First-principles data

| formula | symmetry | system | method | remark | result |
|---|---|---|---|---|---|
| CuAg₅ZnO₈ | Immm | - | MACE-MPA-0 (machine-learned potential) | - | transverse speed of sound in a polycrystal 1.733 km/s; elastic Debye temperature 234.8 K |
| Au₄CuGa | Cmmm | (010) surface, 21.7 Å film | DFT-HSE06 | doubtful | work function 4.82 eV |
| WMo₄S₈Se₂ | Cm | Br_{S} center (site 4 of 8), 1 in 24 | r²SCAN+rVV10 | - | lattice constant a 5.553 Å; lattice constant b 3.209 Å; lattice constant c 31.59 Å; mean distance from the doped site to its 3 nearest neighbours 2.677 Å; change in volume per atom 1.002 % |
| IrNi₄Zn₅ | P4/mmm | - | PET-OMat-S (machine-learned potential) | - | shear modulus (Hill average) 42.99 GPa; Young's modulus (Hill average) 118.2 GPa; elastic constant C11 171.7 GPa; elastic constant C12 164.3 GPa; elastic constant C13 135.1 GPa; elastic constant C33 208.1 GPa |